First-principles data

Within HSE06 hybrid DFT, Sn5PbTe6 (#162) is found to have a formation energy per atom of -0.25 eV/atom.